In2Te (001) (space group C2/m), slab thickness = 12.4 Å; optPBE-vdW; density of electronic states g(E) within roughly 0.2 eV on either side of the Fermi level 0.248 states/eV per atom
ZrCo3B2 (space group R-3m), Hf substituting for Zr (site 1 of 2), 1 in 6; r²SCAN; lattice constant a 8.338 Å; length of lattice vector c 8.992 Å; mean dopant-site bond length (CN = 20) 2.899 Å; change in average atomic volume -0.189 %